DFT results

Within rVV10, trigonal HfW3Se7Te (#156) (remark: without LO-TO splitting) is found to have a highest zone-center phonon frequency of 274 cm-1.
LaRhGa3 (I4mm) (on the lattice of LaRhSi3) was studied in DFT-r2SCAN (remark: without LO-TO splitting), where its highest zone-center phonon frequency equals 280 cm-1.